First-principles data

Si(100)-(2×1) with coadsorbed NH2 and H (one pair per dimer, all NH2 along one edge of the dimer row), band of the bend of SiH bonded to three Si (4 modes per cell) at the reacting site before the step N-H* + MoO2Cl2 → N-MoO2Cl* + HCl, 1.2 nm² surface cell by r²SCAN+rVV10 (remark: not checked against measurements; this method's intensities are noisy on Si and Ge, and weak ones by twofold or more) -> IR intensity per cell from the dynamic dipole normal to the surface 0.9 km/mol
low-cristobalite SiO2 (101) facet terminated by single silanols at 4.9/nm², Hf atom (in Cl3H3HfO4Ta; bonded to 2 O and 3 Cl, and to O of the surface) of the adsorbed product of the step Ta-O-H* + HfCl4 → Ta-O-HfCl3* + HCl (earlier: TaCl5 binds at O-H and loses Cl as HCl, then H2O replaces the grafted group's Cl with OH, releasing HCl (four times)), 0.61 nm⁻² coverage by HSE06 ΔSCF on r²SCAN+rVV10 geometries (remark: its lab check passed, but had no case like this; its calibration, in a metal, may not carry over; the product may have lower forms; less sure for a transition metal in a compound) -> Hf 4f7/2 BE (vs. E_vac of the adsorbate-free surface, one-point calibration to experiment) 22.91 eV
a-InGaZnO (In:Ga:Zn = 1:1:4), O atom (bonded to 1 In and 3 Zn; 2.99 Å from the defect) at an O vacancy (charge 0; the missing O was bonded to 1 Ga and 3 Zn; nearest metals Zn at 1.5 Å, Ga at 1.6 Å, Zn at 2.2 Å, Zn at 2.6 Å and Zn at 2.8 Å) by LAK on r²SCAN geometries (remark: such values missed their lab check; a learned potential made the glass; includes a lasting rearrangement of the glass; the sign means little, as η is near 1) -> C_Q (e²qQ/h) of ¹⁷O 2.07 MHz
isolated slab with 6 metal-atom layers built from bulk P42/nmc HfO2 in the (110) orientation, hkl for a 3.6 × 3.6 × 5.2 Å cell, adsorbate-free, in-plane cell optimized, symmetry enforced, areas quoted as cleaved by r²SCAN+rVV10 (remark: not checked against measurements; keeps its phase only while its symmetry is held) -> ⟨d_bond⟩ in cation layer 1 from the surface (both faces averaged) 2.059 angstrom, ⟨d_bond⟩ in cation layer 2 from the surface (both faces averaged) 2.133 angstrom, ⟨d_bond⟩ in cation layer 3 from the surface (both faces averaged) 2.143 angstrom
a-Al2O3 with a surface OH coverage of 7.2 per nm², reaction Mo(CO)6 → Mo(CO)5* + CO at a full inhibitor layer of aniline (bound by aniline + OH* → C6H6N* + H2O; 4.5 per nm²), 1.11 nm² supercell, gas pressure 10 Pa by transition-state theory on optB88-vdW//r²SCAN+rVV10 (remark: not checked against measurements; from a constrained structure, not a true saddle; one patch of a glass that a learned potential made; the final products' energy is unknown; the slab has a lower form; with estimated vibrations) -> log10 of the site-normalized net reaction rate in s⁻¹ at 150 °C, with competing channels neglected -88.3, log10 of the site-normalized net reaction rate in s⁻¹ at 250 °C, with competing channels neglected -71.5, log10 of the site-normalized net reaction rate in s⁻¹ at 350 °C, with competing channels neglected -60.1
L12 ZrRh3 (Pm-3m) by PBEsol (remark: not checked against measurements) -> Fermi surface area (both spin channels included) 43.2 Å⁻², Fermi velocity averaged over the Fermi surface 5.42 ×10⁵ m/s, N(EF) 0.885 states/(eV atom)
bare Mo(110), reaction MoO2(acac)2 → C10H13MoO6* + H* (by C-H scission; MoO2(acac)2 = bis(acetylacetonato)dioxomolybdenum) at a full inhibitor layer of acetylacetone (enol) (bound by Hacac → C5H7O2* + ½ H2; 3.3 per nm²), 1.54 nm² cell by r²SCAN+rVV10 (remark: an unconfirmed saddle) -> Bader charge on the reacting Mo atom in the transition state 0.23 e, Bader charge on the reacting C atom in the transition state -0.12 e, Bader charge on the reacting H atom in the transition state -0.23 e
ZnInGaO4 (R3m), vacancy on Ga's site, ordered structure, charge state -3, phonon-carrier scattering neglected, directionally averaged by HSE06 (partly with r²SCAN force constants) + T-matrix and Boltzmann transport (remark: the same calculation in r2SCAN missed its lab check on dopants that give free carriers; the defect's scattering is probably a little low; the real, disordered material conducts heat much less well; a lower structure may have been missed; this charge state may not be the stable one) -> κ_lat(300 K) at a defect concentration of 1×10¹⁷ cm⁻³ 25.4 W m⁻¹ K⁻¹, lattice thermal conductivity at 300 K for a defect concentration of 1 × 10¹⁸ cm⁻³ 25.2 W m⁻¹ K⁻¹, κph (T = 300 K, n_def = 1 × 10¹⁹ cm⁻³) 24.0 W m⁻¹ K⁻¹, κ_latt(300 K) at a defect concentration of 1×10²⁰ cm⁻³ 17.8 W m⁻¹ K⁻¹, κph (T = 300 K, n_def = 1 × 10²¹ cm⁻³) 8.69 W m⁻¹ K⁻¹
gas-phase dissociation ZrMeCl⁻ → ZrMe + Cl⁻ by ωB97M-V//ωB97X-D3(BJ) (remark: not checked against measurements; a ground state's spin is unsure) -> D(0 K) 2.68 eV
ZrO2 (Pca21), Au on Zr's site by r2SCAN (remark: the spin is unsure) -> no. of unpaired e⁻ (charge +1) 0.0, no. of unpaired e⁻ (charge 0) 1, no. of unpaired e⁻ (charge -1) 0.0, no. of unpaired e⁻ (charge -2) 1, no. of unpaired e⁻ (charge -3) 0.0, Au site-projected magnetic moment inside the PAW augmentation sphere, defect charge 0 0.32 μ_B
SiO adsorbed on W(110) by rev-vdW-DF2 (remark: this method missed its lab check) -> ΔE_ads (negative for stable adsorption) -3.42 eV, energy of formation from H2O(g), SiH4(g) and H2(g) -2.11 eV
bare TiN(100), reaction Si(nBu)(OH)3 → Si(nBu)(OH)2* + OH* (Si(nBu)(OH)3 = butyltrihydroxysilane), 1.16 nm² cell by r²SCAN+rVV10 (remark: not checked against measurements) -> E(adsorbed products) − E(separated reactants) -1.64 eV
reaction RuH2(PF3)4(g) + 1/2 O2(g) → Ru(s) + 4 PF3(g) + H2O(g) by optB88-vdW//rev-vdW-DF2 (remark: this method missed its lab check, putting depositions too far uphill) -> reaction energy from total electronic energies -0.28 eV, ΔG_rxn (200 °C, each gas at 1 bar) -3.02 eV, ΔG_rxn (300 °C, each gas at 1 bar) -3.56 eV, ΔG_rxn (400 °C, each gas at 1 bar) -4.10 eV
the intermediate in the aqueous cleavage of the Si-C bond of Si(CH2SiH3)F2-CH2SiH3 (a cluster model of SiC or SiCO) by acid hydrolysis with H3O⁺, 3 further explicit waters, etchant at 1 mol/L, direct path with no adduct; at this point: with the bond whole by ωB97M-V/SMD//B3LYP-D4 -> Si–C(leaving group) Wiberg bond index 0.57, q_IAO(central Si) 1.94 e, IAO charge on the leaving C -1.07 e
added hydrogen atom in amorphous TaN, mean over cells, at the highest saddle of the easiest endless path by r2SCAN (remark: a learned potential made the glass) -> distance from H to the nearest host atom 1.62 Å, coordination number of H 3
an adlayer of atomic Al on Al/Sc-terminated Al3Sc(111), 1.16 nm² cell by RPBE//rev-vdW-DF2 (remark: not checked against measurements; lies above a mixture of thinner and denser layers in rev-vdW-DF2) -> average formation energy per adsorbed species at 3.4 per square nanometre, referred to solid aluminum 0.20 eV, average formation energy per adsorbed species at 5.2 per square nanometre, referred to solid aluminum 0.13 eV, average formation energy per adsorbed species at 6.9 per square nanometre, referred to solid aluminum 0.08 eV, average formation energy per adsorbed species at 8.6 per square nanometre, referred to solid aluminum 0.01 eV, average formation energy per adsorbed species at 10.3 per square nanometre, referred to solid aluminum 0.01 eV, average formation energy per adsorbed species at 12.1 per square nanometre, referred to solid aluminum -0.01 eV
rutile (101) TiO2/SiO2 SL, sublayers of 2 and 2 cation planes, respectively, stress-free P21/c structure by r²SCAN+rVV10 (remark: not checked against measurements) -> average length of the bonds to titanium 1.927 angstrom, shortest Ti bond length 1.837 angstrom, CN_eff(Ti) 5.8, greatest distance of any Ti atom from its ideal site 0.18 angstrom, average length of the bonds to silicon 1.795 angstrom, shortest Si bond length 1.737 angstrom
P + Ca system (two neutral atoms in free space), pair energy minus the sum of the isolated-atom energies, lowest state found by scalar-relativistic PBE0 (remark: not checked against measurements) -> pair potential V(r) at r = 1.6 Å 6.471 eV, pair potential V(r) at r = 1.8 Å 2.193 eV, pair potential V(r) at r = 2 Å 0.071 eV, pair potential V(r) at r = 2.2 Å -0.853 eV
Co at the Σ7 (111) twist grain boundary in fcc Cu, substitutional at Cu site, 2.58 solute atoms/nm² by PBEsol (remark: the solute's site lies off the boundary plane; the solute changed the boundary's structure) -> local magnetic moment on the Co solute 1.29 μ_B
Ga0.75Sc0.25N, layered hexagonal, buckling suppressed by constraint, Al dopant on 16.7% of cation sites, relaxed lattice parameters and positions (zero stress), one Ga28Sc12Al8N48 SQS, no configurational averaging by HSE06 on r²SCAN+rVV10 geometries (remark: this method missed its lab check) -> calculated E_gap (counting any defect levels) 3.02 eV
mono-Cl-terminated Ge(100)-(2×1) (one Cl bonded to each dimer atom), etch step (*Ge)2GeCl2 + HCl(g) → (*Ge)GeCl3 + *GeH (HCl breaking the Ge-Ge back bond; once the site has reacted with 1 Cl2), 1.28 nm² supercell by transition-state theory on r²SCAN+rVV10 (remark: this method missed its lab check on barriers; a lower path may exist; includes the strain of a crowded layer) -> log10 r (r in s⁻¹ per free site) from the gas phase at 1 Torr, 25 °C -12.3, log10 r (r in s⁻¹ per free site) from the gas phase at 1 Torr, 250 °C -5.6, log10 r (r in s⁻¹ per free site) from the gas phase at 1 Torr, 600 °C -1.9, log10 of the first-order rate constant in s⁻¹ for reaction of the adsorbed reactant at 25 °C -5.5
beta-Si3N4 (P63/m), Rh on Si's site, net spin 2 μB at charge -1 and 3 μB at charge -2 by HISS (remark: such values missed their lab check) -> PL band width W(0 K) for electron capture by the -1 state 0.58 eV, emission FWHM at 0 K for hole capture in charge state -2 0.53 eV
polar orthorhombic (Pca21) HfO2 with Dy on 12.5% of the cation sites and compensating vacancies on 3.12% of the O sites, 0 GPa, one Hf28Dy4O62 quasirandom supercell, spatially uniform +P to −P switching, tetragonal pathway by HSE06 on r²SCAN+rVV10 geometries (remark: 4f levels left out) -> calculated E_gap (at the transition state) 5.61 eV
InP (F-43m), extrinsic stacking fault on (111) by LDA on r²SCAN geometries -> change in electron potential energy across the fault in the direction of the cation face 0.016 eV
loss of a neutral B atom from gaseous BI⁺ to give I⁺ by ωB97M-V//ωB97X-D3(BJ) (remark: not checked against measurements) -> D(0 K) 4.40 eV